Computed values

In2GaP2As in I-4m2, #119, (100) facet, 6.1 Å thick by DFT (LDA) (remark: doubtful: it includes the strain energy of another functional's geometry) → surface energy γ 0.85 J m⁻²
TiSnS3Se in Imm2, #44, (110) facet, 10.1 Å thick by r2SCAN+SOC (remark: doubtful: it includes the strain energy of another functional's geometry) → surface energy γ 0.39 J m⁻²
Hf3TaNb2C6 in C2/m, #12, (010) facet, 14.4 Å thick by DFT-HSE06 (remark: doubtful: it includes the strain energy of another functional's geometry) → surface energy γ 3.57 J m⁻²
U2AsN2 in P-3m1, #164, (11-20) facet, 5.7 Å thick by optB86b-vdW+SOC (remark: doubtful: it includes the strain energy of another functional's geometry) → surface energy γ 1.76 J m⁻²
SrCa5S6 in C2/m, #12, (010) facet, 18.1 Å thick by DFT-HSE06 → surface energy γ 1.00 J m⁻²
LuBiO2 in R-3m, #166, (11-20) facet, 3.4 Å thick by vdW-DF-cx → surface energy γ 1.09 J m⁻²
Au2GaTe3 in Cc, #9, (010) facet, 6.6 Å thick by r2SCAN+SOC (remark: doubtful: it includes the strain energy of another functional's geometry) → surface energy γ 0.30 J m⁻²
Ni2In3 in P-3m1, (11-20) surface, 6.5 Å film by DFT-HSE06 (remark: doubtful: it includes the strain energy of another functional's geometry) → surface energy γ 1.08 J m⁻²